1. Zn2GeSe4 [I-42d]: HSE06 hybrid DFT density 5.115 g/cm³, mean distance to the nearest neighbour 2.397 Å, lattice constant a 8.833 Å, lattice constant c 8.642 Å, mean distance from Ge to its 4 nearest neighbours 2.372 Å
2. KSrBr₃(100) surface [Cmcm, no. 63], 8.8 Å thick layer: GGA-PBEsol electron affinity 2.6 eV
3. Rh₃Ga(111) surface [Pm3̄m, no. 221], 13.1 Å thick layer: r2SCAN meta-GGA work function 5.0 eV
4. Ru2AuAl3 [P4/mmm]: GGA-PBEsol elastic constant C33 326.6 GPa, elastic constant C44 91.04 GPa, Poisson's ratio (Hill average) 0.285, longitudinal speed of sound in a polycrystal 5.785 km/s, transverse speed of sound in a polycrystal 3.173 km/s, elastic Debye temperature 437.9 K
5. Fe₄Ge(110) surface [I4/m, no. 87], 13.1 Å thick layer: r2SCAN meta-GGA (remark: doubtful: it includes the strain energy of another functional's geometry) surface energy 2.7 J/m2
6. Sc₆GeS₅ [C2/m, no. 12]: HSE06 hybrid DFT density of states within about 0.4 eV of the Fermi level 0.366 states/eV per atom
7. CsHgBrI₂(110) surface [P2₁/m, no. 11], 10.2 Å thick layer: TASK ionization energy 6.8 eV
8. TaPd₂(100) surface [Immm, no. 71], 7.1 Å thick layer: GGA-PBEsol surface energy 2.5 J/m2
9. Sc₃CAs [Cmcm, no. 63], neutral As self-interstitial, 30-atom supercell, referenced to the pure elements: PET-OMat-S (machine-learned potential) defect formation energy 1.4 eV
10. ScAuAg, (100)-cut slab, thickness ≈ 9 Å, Pd substituted for the outermost Ag: HSE06 hybrid DFT calculated band gap 0.0 eV
11. HfFe₄Pt [F4̄3m, no. 216], Ta dopant on a Hf site, substitution level 1/4: rVV10 density of states within about 0.4 eV of the Fermi level 0.977 states/eV per atom, spin polarisation near the Fermi level -16.47 %, net spin moment of the cell 28.67 μB, largest spin moment on one atom 1.859 μB
12. Ga5Al2As3Sb4 [Imm2]: r2SCAN meta-GGA lattice constant a 4.211 Å, lattice constant b 29.52 Å, lattice constant c 5.920 Å
13. Zr5AlSb3 [P63/mcm], Si substituting for Al, 1 in 4: r2SCAN meta-GGA density of states within about 0.4 eV of the Fermi level 0.425 states/eV per atom
14. LaPdPb [P6̄2m, no. 189]: GGA-PBEsol density of states within about 0.2 eV of the Fermi level 0.340 states/eV per atom
15. rutile TiO2 [P42/mnm]: HSE06 hybrid DFT calculated smallest direct gap 3.380 eV; vs experiment: smallest direct gap = 3.2 eV (rutile)
16. Cs₃MnI₅ [I4/mcm, no. 140]: GGA-PBEsol largest spin moment on one atom 4.309 μB